When double perovskite barium nickel tungstate is calculated with DFT (PBE), the largest spin moment on one atom is 1.658 μB. Experiment gives Ba2NiWO6 (Fm-3m) an ordered moment of 2.3 μB (perovskite, for Ni, neutron diffraction).

When a sheet of MnP2GeSe6 (space group C2) (2 layers) is calculated with DFT (PBE), the largest spin moment on one atom is 4.095 μB.